Computed values

formula & symmetry & case & method & remark & result \\
\hline
TiAl & P4/mmm & Br migration by the interstitial mechanism, at the highest saddle for diffusion in three dimensions, Br next to 3 Al and 3 Ti, host Al/Ti displaced off the lattice sites & r²SCAN & run without spin, though r2SCAN would give the crystal moments & Bader charge on Br -1.35 e; bromine atomic volume V from Bader partitioning 20.8 Å³ \\
clean ($\bar{1}$11)-oriented monoclinic HfO$_2$ surface & - & Br atom (bonded to O of the surface) of reacted Br2 (split into Br (on Hf) and Br (on O)), coverage 0.76 per nm² & r²SCAN on r²SCAN+rVV10 geometries & other products may be lower; less sure, as electrons probably drifted into a level that the hole pulls down & final-state partial charge on Br from Bader analysis, including the charge of the core hole 0.70 e; change in adsorbate Bader electron population from the ground state to the core-hole state (overestimates electron transfer) 0.57 \\